DFT results

r²SCAN predicts that the 99Ru Mössbauer parameters of Sc2Ru5ZnB2 [P4/mbm] has a site-averaged isomer shift δIS (rel. to Ru metal) of -0.22 mm/s.

r²SCAN predicts that the 99Ru Mössbauer spectrum of Ru5PdAl6 [Immm] has a site-averaged isomer shift δIS (rel. to Ru metal) of -0.43 mm/s.

r²SCAN predicts that the 99Ru Mössbauer parameters of V4Ru5Pd [P4/mmm] has a site-averaged isomer shift δIS (rel. to Ru metal) of 0.03 mm/s.

r²SCAN predicts that the 99Ru Mössbauer spectrum of Y3Ru3Zn [Cmcm] has a site-averaged isomer shift δIS (rel. to Ru metal) of 0.19 mm/s.

r²SCAN predicts that the 99Ru Mössbauer parameters of Sc4Ru5Ga [P4/mmm] has a site-averaged isomer shift δIS (rel. to Ru metal) of -0.23 mm/s.

r²SCAN gives the 99Ru Mössbauer parameters of Sc4NbRu5 [P4/mmm] a site-averaged isomer shift δIS (rel. to Ru metal) of -0.08 mm/s.

r²SCAN gives the 99Ru Mössbauer spectrum of ScRu3B4 [Cmcm] a site-averaged isomer shift δIS (rel. to Ru metal) of -0.15 mm/s.

r²SCAN predicts that the 99Ru Mössbauer parameters of Ta3Ru4Zn [Pmmm] has a site-averaged isomer shift δIS (rel. to Ru metal) of -0.15 mm/s.

r²SCAN gives the 99Ru Mössbauer spectrum of Sr3RuO6 [R-3] a site-averaged isomer shift δIS (rel. to Ru metal) of 0.28 mm/s.

r²SCAN predicts that the 99Ru Mössbauer parameters of Sc4Ru7Si6 [Im-3m] has a site-averaged isomer shift δIS (rel. to Ru metal) of -0.17 mm/s.

r²SCAN gives the 99Ru Mössbauer parameters of Sc3FeRu4 [P4/mmm] a site-averaged isomer shift δIS (rel. to Ru metal) of -0.13 mm/s.

r²SCAN gives the 99Ru Mössbauer spectrum of CoRu5Ir6 [Immm] a site-averaged isomer shift δIS (rel. to Ru metal) of -0.11 mm/s.

r²SCAN predicts that the 99Ru Mössbauer parameters of Bi4Ru2O11 [P-1] has a site-averaged isomer shift δIS (rel. to Ru metal) of 0.00 mm/s.

r²SCAN gives the 99Ru Mössbauer parameters of Ca2CoRu3Ge4 [P-4m2] a site-averaged isomer shift δIS (rel. to Ru metal) of -0.43 mm/s.

r²SCAN predicts that the 99Ru Mössbauer parameters of K2Ru3O8 [C2/m] has a site-averaged isomer shift δIS (rel. to Ru metal) of -0.09 mm/s.

r²SCAN predicts that the 99Ru Mössbauer parameters of Sm5Ru19P12 [P-62m] has a site-averaged isomer shift δIS (rel. to Ru metal) of -0.40 mm/s.

r²SCAN gives the 99Ru Mössbauer parameters of Zr4Ru7P6 [Im-3m] a site-averaged isomer shift δIS (rel. to Ru metal) of -0.36 mm/s.

r²SCAN gives the 99Ru Mössbauer parameters of Ta5Ru3 [Cmmm] a site-averaged isomer shift δIS (rel. to Ru metal) of -0.01 mm/s.

r²SCAN gives the 99Ru Mössbauer spectrum of La6Ru2RhAu [R3] a site-averaged isomer shift δIS (rel. to Ru metal) of 0.21 mm/s.

r²SCAN predicts that the 99Ru Mössbauer parameters of Y3Ru4Ga4 [Immm] has a site-averaged isomer shift δIS (rel. to Ru metal) of -0.26 mm/s.

r²SCAN predicts that the 99Ru Mössbauer spectrum of W2Ru3Ga [P4/mmm] has a site-averaged isomer shift δIS (rel. to Ru metal) of -0.14 mm/s.

r²SCAN predicts that the 99Ru Mössbauer spectrum of VRu5Ga4 [P4/mmm] has a site-averaged isomer shift δIS (rel. to Ru metal) of -0.45 mm/s.

r²SCAN gives the 99Ru Mössbauer parameters of Sc3TiRu4 [R-3m] a site-averaged isomer shift δIS (rel. to Ru metal) of -0.08 mm/s.

r²SCAN predicts that the 99Ru Mössbauer parameters of NiRu2Pt [Pmma] has a site-averaged isomer shift δIS (rel. to Ru metal) of 0.00 mm/s.

r²SCAN predicts that the 99Ru Mössbauer parameters of NbRu3P2 [Pmc21] has a site-averaged isomer shift δIS (rel. to Ru metal) of -0.44 mm/s.

r²SCAN predicts that the 99Ru Mössbauer spectrum of Sr2La2MgRu3O12 [P1] has a site-averaged isomer shift δIS (rel. to Ru metal) of -0.30 mm/s.

r²SCAN predicts that the 99Ru Mössbauer parameters of Hf3Ru5B2 [P4/mbm] has a site-averaged isomer shift δIS (rel. to Ru metal) of -0.17 mm/s.

r²SCAN predicts that the 99Ru Mössbauer parameters of Sr3Ru2O9 [P-1] has a site-averaged isomer shift δIS (rel. to Ru metal) of 0.32 mm/s.

r²SCAN gives the 99Ru Mössbauer parameters of Ru4Al13 [C2/m] a site-averaged isomer shift δIS (rel. to Ru metal) of -0.28 mm/s.

r²SCAN gives the 99Ru Mössbauer spectrum of Ta2Ru3Ge2 [R3m] a site-averaged isomer shift δIS (rel. to Ru metal) of -0.31 mm/s.

r²SCAN gives the 99Ru Mössbauer parameters of V5FeRu4 [P4/mmm] a site-averaged isomer shift δIS (rel. to Ru metal) of 0.09 mm/s.

r²SCAN predicts that the 99Ru Mössbauer parameters of Ru5InSi4 [P4/mmm] has a site-averaged isomer shift δIS (rel. to Ru metal) of -0.48 mm/s.